compound, symmetry, case, method, remark, smallest-magnitude principal value of the ²⁹Si hyperfine tensor [MHz], median-magnitude eigenvalue of A(²⁹Si) [MHz], ²⁹Si HF tensor principal value Aii (largest in magnitude) [MHz]
Si, -, "pair made of O at an interstitial site and a Si vacancy (O_i–v_Si), charge +1, spin 1/2, about C2v symmetry, nucleus: Si with 4 Si at 2.33 to 2.38 Å, 2.33 Å from the atom with the most spin, mean of 2 alike", HSE06, the isotropic part lacks core polarization, 6.33, 7.29, 9.34
4H-SiC, -, "pair made of a missing Si atom and C on the Si site (VSi–CSi), 4H polytype, charge -3, spin 1/2, on the hexagonal site of Si and the quasi-cubic site of Si, about Cs symmetry, nucleus: Si with 4 C at 1.87 to 1.89 Å, 4.64 Å from the atom with the most spin, mean of 2 alike", HSE06, the isotropic part lacks core polarization, -7.19, -7.37, -11.7
β-Si3N4, -, "substitutional B impurity at the Si site (BSi), charge 0, spin 1/2, about Cs symmetry, nucleus: Si with 4 N at 1.72 to 1.81 Å, 1.81 Å from the atom with the most spin, mean of 2 alike", HSE06, the isotropic part lacks core polarization, 26.7, 27.1, 27.7
α-quartz SiO2, P3221, "C on Si's site next to Sn on Si's site, charge +1, spin 1/2, about C1 symmetry, nucleus: Si with 4 O at 1.61 to 1.62 Å, 3.44 Å from the atom with the most spin", HSE06, the isotropic part lacks core polarization, 0.84, 2.27, 2.37